Computed values

Compound	Symmetry	Case	Functional	Remark	Result
monoclinic GaAsAl4N2P4	Cm	-	DD-RSH-CAM	-	computed band gap 1.62 eV
hexagonal Cu2GaFeO4	P-6m2	-	HSE06	-	volume 11.2 Å³/atom
rhombohedral Be3CdHg3S7	R3m	uniaxial [0001] strain of +0.5%	SevenNet-0 (machine-learned potential)	-	volume 21.2 Å³/atom
Mg4Sn4Te3SSe4	P1	-	PET-OMat-S (machine-learned potential)	without LO-TO splitting	highest zone-center phonon frequency 251 cm-1